Simulation summary

1. β-Si3N4 (space group P6_3/m, hexagonal), defect pair of a hydrogen interstitial and an aluminum-on-silicon substitution, charge 0, C1 symmetry, atom: the defect's H, with 1 N as neighbours: r2SCAN maximum eigenvalue of the atom's 3×3 on-site Hessian block (all other atoms frozen) 25.3 eV/Å², middle eigenvalue of the on-site force-constant matrix with all other atoms held fixed 6.74 eV/Å², minimum principal value of the onsite force-constant tensor Φii (all other atoms clamped) 5.36 eV/Å², decrease in harmonic zero-point energy on replacing hydrogen with deuterium 92 meV
2. alpha-Al2O3 (space group R-3c), interstitial O next to interstitial O, charge 0, C2 symmetry, atom: one of the defect's two O, with 1 O and 2 Al as neighbours: r2SCAN (remark: the structure may be metastable in r2SCAN) maximum eigenvalue of the atom's 3×3 on-site Hessian block (all other atoms frozen) 56.6 eV/Å², middle eigenvalue of the on-site force-constant matrix with all other atoms held fixed 28.0 eV/Å², minimum principal value of the onsite force-constant tensor Φii (all other atoms clamped) 6.65 eV/Å²
3. diamond cubic Si (space group Fd-3m, cubic), defect pair of an oxygen interstitial and a nitrogen interstitial, charge +1, Cs symmetry, atom: the defect's N, with 3 Si as neighbours: r2SCAN maximum eigenvalue of the atom's 3×3 on-site Hessian block (all other atoms frozen) 44.3 eV/Å², middle eigenvalue of the on-site force-constant matrix with all other atoms held fixed 25.8 eV/Å², minimum principal value of the onsite force-constant tensor Φii (all other atoms clamped) 4.58 eV/Å²
4. anatase TiO2, defect pair of a hydrogen interstitial and a hydrogen interstitial, charge +2, C2h symmetry, atom: one of the defect's two H, with 1 O as neighbours: r2SCAN maximum eigenvalue of the atom's 3×3 on-site Hessian block (all other atoms frozen) 44.7 eV/Å², middle eigenvalue of the on-site force-constant matrix with all other atoms held fixed 3.02 eV/Å², minimum principal value of the onsite force-constant tensor Φii (all other atoms clamped) 2.06 eV/Å², decrease in harmonic zero-point energy on replacing hydrogen with deuterium 90 meV
5. 4H-SiC, defect pair of a hydrogen interstitial and a vanadium-on-silicon substitution, 4H polytype, charge +2, C3v symmetry, atom: the defect's H, with 1 C and 1 V as neighbours: r2SCAN (remark: further local modes may be missing) maximum eigenvalue of the atom's 3×3 on-site Hessian block (all other atoms frozen) 34.3 eV/Å², middle eigenvalue of the on-site force-constant matrix with all other atoms held fixed 1.16 eV/Å², minimum principal value of the onsite force-constant tensor Φii (all other atoms clamped) 1.12 eV/Å², decrease in harmonic zero-point energy on replacing hydrogen with deuterium 73 meV
6. baddeleyite-type HfO2, defect pair of a nitrogen interstitial and a hydrogen interstitial, charge 0, C1 symmetry, atom: the defect's H, with 1 N and 3 Hf as neighbours: r2SCAN maximum eigenvalue of the atom's 3×3 on-site Hessian block (all other atoms frozen) 40.1 eV/Å², middle eigenvalue of the on-site force-constant matrix with all other atoms held fixed 7.25 eV/Å², minimum principal value of the onsite force-constant tensor Φii (all other atoms clamped) 3.48 eV/Å², decrease in harmonic zero-point energy on replacing hydrogen with deuterium 100 meV
7. alpha-quartz SiO2, defect pair of a fluorine-on-oxygen substitution and a carbon-on-silicon substitution, charge -1, C1 symmetry, atom: the defect's F, with 1 Si as neighbours: r2SCAN maximum eigenvalue of the atom's 3×3 on-site Hessian block (all other atoms frozen) 24.6 eV/Å², middle eigenvalue of the on-site force-constant matrix with all other atoms held fixed 8.77 eV/Å², minimum principal value of the onsite force-constant tensor Φii (all other atoms clamped) 2.61 eV/Å²